Computed values

When Mg2La (space group Fd-3m) is calculated with DFT-PBEsol (remark: doubtful), the electronic density of states near the Fermi level (within about 0.2 eV) is 0.965 states/eV per atom. We ran DFT-PBEsol on ScNaTe2 (space group P-421m) and found that its enthalpy of formation is -1.04 eV atom⁻¹. We ran DFT (r2SCAN) on Ta3Li2 (space group I4/mmm) and found that its electronic density of states near the Fermi level (within about 0.2 eV) is 0.703 states/eV per atom. When CaTiZnGa (space group F-43m) is calculated with DFT (r2SCAN), the enthalpy of formation is -0.16 eV atom⁻¹. We ran DFT (r2SCAN) on TiSe2 (space group P63mc) and found that its electronic density of states near the Fermi level (within about 0.2 eV) is 0.263 states/eV per atom. When Ca2Au2PSb (space group P3m1) (at p = 4 GPa) is calculated with HSEsol+SOC, the electronic density of states near the Fermi level (within about 0.2 eV) is 0.013 states/eV per atom. When RbHS (space group Cmcm) is calculated with DFT (r2SCAN) (remark: without LO-TO splitting), the highest phonon wavenumber at q = 0 (without LO–TO splitting) is 2636 1/cm. When LiCuGa2Se2S2 (space group C2) (biaxially strained by +2.4% in the (010) plane, cell otherwise fixed) is calculated with hybrid DFT (HSE06), the average nearest-neighbor distance is 2.378 Å, the min. Ga–1NN distance is 2.322 Å and the first-shell Ga bond distance (max.) is 2.433 Å.